DFT results

α-cristobalite SiO2(101) with 4.9 single silanols per nm², C atom (in C4H12N, which has no bond to the surface; bonded to 2 H, N and C; one of 2 alike) of reacted HNEt2 (turned into C4H12N (with H from the slab, with no bond to the surface)), coverage 0.61 per nm²
functional: r2SCAN+rVV10
remark: other products may be lower
d(C–H): 1.09 Å
d(C–N): 1.49 Å
C–C bond length: 1.51 Å
height z (z = 0 at the top heavy atom of the adsorbate-free surface): 1.1 Å